| crystal | space group | case | functional | result | expt. |
|---|---|---|---|---|---|
| tetragonal PrCoB₄ | I4/mmm, No. 139 | - | r²SCAN | cell volume per atom 11 Å3/atom | - |
| orthorhombic Ta₂AuB | Cmcm, No. 63 | - | r²SCAN | bulk modulus B0 246 GPa | - |
| (2 0 1) tetragonal Sr₂AlSi₂O₆N surface | P-42₁m, No. 113 | - | r²SCAN | ionization potential (IP) 5.5 eV | - |
| orthorhombic LiMoO₂(AsO₄) | Pna2₁, No. 33 | (1 0 0) surface plane | r²SCAN+rVV10 | semilocal IP 8.53 eV; electron affinity at the semilocal level 5.61 eV | - |
| W9Tc11Zn3Si37 | P4 | - | r²SCAN | ρ 8.36 g/cm³; energy above the convex hull of competing phases 41 meV/atom; cohesive energy (E_coh) 5.68 eV/atom; total DOS at the Fermi energy 0.20 per eV per atom | - |
| hexagonal Ba₂AgSbTe | P6₃/mmc, No. 194 | - | r²SCAN+rVV10 | ρ 5.86 g/cm³; cohesive energy (E_coh) 3.98 eV/atom | - |
| PbZn6Ga8Se20 | I-4 | - | HSE06 | computed electronic band gap 1.3 eV | - |
| α-GaPO₄ | P3₁21, No. 152 | - | derived from a search for surface states (r²SCAN) | surface band gap as a percentage of the bulk gap at the semi-local level 91 % | - |
| La4PtCu2Si3HCl | R3m | (0001) surface | r²SCAN | surface energy σ 0.2 J m⁻² | - |
| BaGe3 | I4/mmm | - | r²SCAN+rVV10 | shear modulus μ 38 GPa; elastic modulus 92 GPa | - |
| monoclinic La₂ZnNiO₆ | P2₁/c, No. 14 | - | HSEsol | computed Eg^dir 2.55 eV; computed band-gap energy (incl. SOC) 2.21 eV; ρ 7.42 g/cm³; energy above the convex hull of competing phases 6 meV/atom | - |
| α-OsP4 | P21/c | - | HSE06 | computed Eg^dir 1.72 eV | OsP4 (h, triclinic, P-1): band gap 0.6 eV (powder, 450 to 500 K, thermal gap, twice the resistivity activation energy, resistivity vs temperature) |
| (2 1 0) cubic Co₄SnS₈ surface | F-43m, No. 216 | treated as non-magnetic | r²SCAN | surface energy σ 0.5 J m⁻² | - |
| monoclinic Sr₂SnGe₃(PO₄)₆ | Cm, No. 8 | - | r²SCAN, harmonic | lowest Γ-point optical phonon frequency (r2SCAN, negative if imaginary) 22 cm⁻¹; highest q = 0 phonon frequency from the analytic part of the r2SCAN dynamical matrix 1208 cm⁻¹; softest cell-doubling zone-boundary phonon in r2SCAN (imaginary frequencies given as negative) -43 cm⁻¹; softest unstable phonon frequency calculated with the r2SCAN functional (negative, or 0 if there is none) -43 cm⁻¹; phonon cutoff frequency from r2SCAN 1225 cm⁻¹ | - |
| trigonal Ni₅Al₄Sb₂ | P-3m1, No. 164 | - | r²SCAN | computed electronic band gap 0.0 eV | - |
| rhombohedral Ca₃Sc₈In₃S₁₆ | R-3m, No. 166 | - | r²SCAN+rVV10 | shear modulus μ 34 GPa; elastic modulus 85 GPa | - |